α-quartz SiO2 (space group P3221), Au on Si's site, charge +1, spin 1, about C1 symmetry, nucleus: O with 2 Si at 1.59 to 1.63 Å, 4.06 Å from the atom with the most spin; DFT-HSE06; PAW-sphere p spin population of the atom 0.048 electrons